First-principles data

TiNb2Cu (No. 99) / r2SCAN / lattice parameter a 3.289 Å / c-axis lattice parameter 5.979 Å / density 7.630 g/cm^3 / avg. NN distance rNN 2.753 Å / separation of the closest pair of atoms 2.736 Å
VCo7 (No. 187), Pt substituting for Co (site 2 of 3), 1 in 21 / r2SCAN (remark: doubtful) / lattice parameter a 5.034 Å / c-axis lattice parameter 4.052 Å / average distance from the dopant site to its 12 nearest neighbors 2.552 Å / relative change in volume per atom 2.345 %
CaPtGa5 (No. 123), Zn substituting for Ga (12-fold site), 1 in 20 / r2SCAN / lattice parameter a 4.366 Å / c-axis lattice parameter 6.797 Å / average distance from the dopant site to its 12 nearest neighbors 2.991 Å / relative change in volume per atom -0.320 %
ZnO (zinc monoxide) (No. 160) / HSE06 / lattice parameter a 3.243 Å / c-axis lattice parameter 23.59 Å / density 5.660 g/cm^3 / avg. NN distance rNN 1.978 Å / separation of the closest pair of atoms 1.977 Å [lab value: ZnO (wurtzite, P63mc): density 5.675 g/cm³ (298 K, X-ray)]
InGa2As3 (C2221) / r2SCAN / lattice parameter a 5.827 Å / cell parameter along the b axis 17.40 Å / c-axis lattice parameter 5.811 Å / density 5.402 g/cm^3 / avg. NN distance rNN 2.488 Å / separation of the closest pair of atoms 2.457 Å
Pd2Si (dipalladium silicide) (No. 157), Pt substituting for Pd (4-fold site), 1 in 18 / r2SCAN / lattice parameter a 6.456 Å / c-axis lattice parameter 3.531 Å / average distance from the dopant site to its 4 nearest neighbors 2.417 Å / relative change in volume per atom 0.220 %
ordered Hf0.5Zr0.5Ir3 (No. 123), vanadium substituting for Zr, 1 in 4 / r2SCAN / lattice parameter a 5.557 Å / c-axis lattice parameter 3.936 Å / average distance from the dopant site to its 12 nearest neighbors 2.713 Å / relative change in volume per atom -1.299 %
ScPt2Si2 (P4/nmm), Sn substituting for Si (4-fold site), 1 in 16 / r2SCAN / lattice parameter a 3.917 Å / c-axis lattice parameter 10.68 Å / average distance from the dopant site to its 4 nearest neighbors 2.604 Å / relative change in volume per atom 1.349 %
Sc2Ga2AlN5 (R3m), Ti substituting for Sc (site 2 of 2), 1 in 8 / r2SCAN / lattice parameter a 3.044 Å / c-axis lattice parameter 36.88 Å / average distance from the dopant site to its 6 nearest neighbors 2.138 Å / relative change in volume per atom -0.911 %
In3Ga4P5As2 (No. 160), Zn substituting for Ga (site 3 of 4), 1 in 12 / r2SCAN / lattice parameter a 4.017 Å / c-axis lattice parameter 69.76 Å / average distance from the dopant site to its 4 nearest neighbors 2.433 Å / relative change in volume per atom -0.336 %
SnGe2Si3N8 (No. 160), Bi substituting for Ge (4-fold site), 1 in 4 / r2SCAN / lattice parameter a 5.804 Å / c-axis lattice parameter 14.48 Å / average distance from the dopant site to its 4 nearest neighbors 2.150 Å / relative change in volume per atom 4.941 %
Sr2AuIn6 (No. 147) / r2SCAN / lattice parameter a 6.544 Å / c-axis lattice parameter 6.536 Å
Zr4AlN3 (P63/mmc) / r2SCAN / lattice parameter a 3.239 Å / c-axis lattice parameter 25.04 Å
Mg3Se2Te (No. 8) / r2SCAN / lattice parameter a 7.478 Å / cell parameter along the b axis 4.319 Å / c-axis lattice parameter 10.61 Å / density 3.475 g/cm^3 / avg. NN distance rNN 2.605 Å / average distance d_avg from Te to the 4 nearest atoms 2.743 Å
LaRuSi2 (No. 11), Ba substituting for La, 1 in 8 / r2SCAN / lattice parameter a 4.576 Å / cell parameter along the b axis 4.113 Å / c-axis lattice parameter 8.421 Å / average distance from the dopant site to its 17 nearest neighbors 3.425 Å / relative change in volume per atom 1.052 %
BaCaCu2Si2 (No. 164), Sb substituting for Si, 1 in 8 / r2SCAN / lattice parameter a 4.139 Å / c-axis lattice parameter 9.337 Å / average distance from the dopant site to its 3 nearest neighbors 2.543 Å / relative change in volume per atom 2.433 %
In2AlAs3 (No. 186) / r2SCAN / lattice parameter a 4.203 Å / c-axis lattice parameter 20.80 Å
Co2Pt3Cu3 (No. 160), Ga substituting for Co (next to 6 Co and 6 Cu), 25% Ga / PBEsol / lattice parameter a 2.668 Å / c-axis lattice parameter 50.89 Å / average distance from the dopant site to its 12 nearest neighbors 2.626 Å / relative change in volume per atom 1.681 %
Na3Ba3SbBi2 (P31m), Rb substituting for Ba, 1 in 9 / r2SCAN / lattice parameter a 8.647 Å / c-axis lattice parameter 5.129 Å / average distance from the dopant site to its 15 nearest neighbors 4.034 Å / relative change in volume per atom 0.671 %
V6AlSn (Pm-3) / r2SCAN / lattice parameter a 4.861 Å
IrPd5 (No. 187) / r2SCAN / lattice parameter a 2.744 Å / c-axis lattice parameter 13.65 Å
Sr2CaAu (No. 63), Y substituting for Ca, 1 in 6 / r2SCAN / lattice parameter a 4.199 Å / cell parameter along the b axis 13.91 Å / c-axis lattice parameter 10.52 Å / average distance from the dopant site to its 2 nearest neighbors 2.867 Å / relative change in volume per atom -0.712 %
ordered Hf0.5Ti0.5Se2 (No. 10), Sb substituting for Ti, 1 in 4 / r2SCAN+D3(BJ) / lattice parameter a 6.091 Å / cell parameter along the b axis 3.706 Å / c-axis lattice parameter 6.421 Å / average distance from the dopant site to its 6 nearest neighbors 2.738 Å / relative change in volume per atom 2.606 %
Ca2Al2O5 (Ima2), Rh substituting for Al (4-fold site), 1 in 8 / r2SCAN / lattice parameter a 14.84 Å / cell parameter along the b axis 5.331 Å / c-axis lattice parameter 5.215 Å / average distance from the dopant site to its 4 nearest neighbors 1.993 Å / relative change in volume per atom 1.588 %
CaRh3O4 (No. 223) / r2SCAN / lattice parameter a 5.680 Å
Cs2SrCdAs2 (No. 115), Rb substituting for Cs, 1 in 8 / r2SCAN / lattice parameter a 5.011 Å / c-axis lattice parameter 8.523 Å / average distance from the dopant site to its 13 nearest neighbors 3.982 Å / relative change in volume per atom -0.701 %
Cs3RbAg2Bi2 (Pm) / HSE06 / lattice parameter a 7.122 Å / cell parameter along the b axis 6.945 Å / c-axis lattice parameter 7.460 Å / interaxial angle β in the conventional cell 106.9 °
Mg2ScNbO6 (No. 146), Ru substituting for Nb, 1 in 4 / r2SCAN / lattice parameter a 5.192 Å / c-axis lattice parameter 14.02 Å / average distance from the dopant site to its 6 nearest neighbors 1.969 Å / relative change in volume per atom -0.586 %
SrWO4 (strontium tungsten oxide) (No. 15) / r2SCAN / lattice parameter a 7.698 Å / cell parameter along the b axis 11.94 Å / c-axis lattice parameter 5.443 Å
FeAl6 (No. 63), Ni substituting for Al (site 3 of 3), 1 in 24 / r2SCAN / lattice parameter a 7.427 Å / cell parameter along the b axis 6.360 Å / c-axis lattice parameter 8.590 Å / average distance from the dopant site to its 11 nearest neighbors 2.708 Å / relative change in volume per atom -1.201 %
zircon-type hafnium(IV) silicate, Ru substituting for Hf, 1 in 8 / r2SCAN / lattice parameter a 6.548 Å / c-axis lattice parameter 6.005 Å / average distance from the dopant site to its 8 nearest neighbors 2.213 Å / relative change in volume per atom -0.470 %
Ba4Ag3Cu (No. 25) / r2SCAN / lattice parameter a 4.689 Å / cell parameter along the b axis 4.828 Å / c-axis lattice parameter 12.55 Å